{"compound": "2L-SrPSe₃", "method": "r²SCAN+rVV10", "k_n [GPa/nm]": 35.5, "interlayer shear stiffness [GPa/nm]": 7.90, "interlayer gap between outermost atomic planes [Å]": 3.25}